Simulation summary

cubic sodium selenoantimonate | r2SCAN+rVV10 | bulk modulus: 24 GPa
hexagonal SnAuLa (No. 189), non-spin-polarized | r²SCAN | volume: 26.2 Å³/atom